calcium selenate in I41/a, neutral vacant Se site, 24-atom cell, from the pure elements
functional: rev-vdW-DF2
remark: doubtful: it includes the strain energy of another functional's geometry
E_f: 6.15 eV

Zn4Pd3Mg2 (010) in C2/m, 5.9 Å film
functional: DFT-PBEsol
calculated bandgap energy: 0.00 eV

Sn2GaY6 (10-10) in P-62m, 21.3 Å film
functional: SevenNet-l3i5 (machine-learned potential)
specific surface energy: 0.73 J/m²

Ni6InSn in P4/mmm, neutral Ni vacancy (next to 4 In and 8 Ni), 32-atom cell, from the pure elements
functional: DFT-r2SCAN
remark: doubtful: it includes the strain energy of another functional's geometry
E_f: 0.98 eV

SrMg5Se6 in C2/m
functional: DFT (LDA)
hole eff. mass (directional harmonic avg.): 0.344 m₀

Ru2CuAl3 in P4/nmm, (100) surface, 10.6 Å film
functional: DFT-PBEsol
calculated bandgap energy: 0.00 eV

BiPd4BaP2 in P4/mmm, As at the Bi position, 1 in 4
functional: r2SCAN+SOC
remark: doubtful: it includes the strain energy of another functional's geometry
substitutional energy: -0.24 eV

AlIrRuZr in F-43m, Pd at the Ru position, 1 in 8
functional: DFT-PBEsol
calculated energy gap between occupied and unoccupied states: 0.000 eV

Mo2NbTiN4 in P-6m2, neutral vacant Nb site, 32-atom cell, from the pure elements
functional: DFT-HSE06
remark: doubtful: it includes the strain energy of another functional's geometry
E_f: 4.58 eV

PtFe8 (100) in I4/mmm, 12.8 Å film
functional: HISS
calculated bandgap energy: 0.00 eV

MgCa2AsSb in Cmc21, Sc at the Ca position (9-fold site), 1 in 12
functional: DFT-HSE06
calculated largest energy gap near the Fermi level: 1.479 eV
calculated energy gap between occupied and unoccupied states: 0.000 eV

BiAgSF2 (100) in Cmcm, 3.8 Å film
functional: DFT-PBEsol
VBM depth below vacuum: 6.33 eV